Calculated properties

LAK ΔSCF on r²SCAN geometries run on W(110)/a-Al₂O₃/W(110) MIM structure with 6.2 added oxygen atoms per nm², Al atom (bonded to 5 O at 1.81 to 1.95 Å; bonded to the added O; 3.0 Å into the amorphous Al2O3 from the electrode's outer plane) at interstitial O (1.3 Å outside the electrode's outer plane) in a stack (remark: atoms' shifts narrowly missed their lab check; one small model of the interface; the stack has a lower, rebuilt form; the shift's zero is unsure by a few tenths of an eV; the frozen core made Al's shifts 12% off in test molecules) finished: Al 2p core-level shift relative to the mean binding energy 3 to 5.5 Å from the metal in defect-free amorphous Al₂O₃ = -0.01 eV